Computed values

| crystal | space group | method | shear modulus (Hill average) [GPa] | Young's modulus (Hill average) [GPa] | elastic constant C11 [GPa] | elastic constant C12 [GPa] | elastic constant C13 [GPa] | elastic constant C33 [GPa] |
|---|---|---|---|---|---|---|---|---|
| Pt2ZnSe3 | P-3m1, #164 | PET-OMat-S (machine-learned potential) | 20.85 | 56.55 | 120.6 | 51.55 | 46.34 | 76.32 |
| Ga4AlP5 | I-4, #82 | MACE-MPA-0 (machine-learned potential) | 41.81 | 107.4 | 130.9 | 55.18 | 63.57 | 122.0 |